Compound; Space group; Theory; Remark; Result
WMo3Te8; Pmm2, No. 25; rev-vdW-DF2; -; formation energy -0.21 eV per atom
NiSi2; Fm-3m; PET-OMat-S (machine-learned potential); without LO-TO splitting; highest zone-center phonon frequency 300 cm⁻¹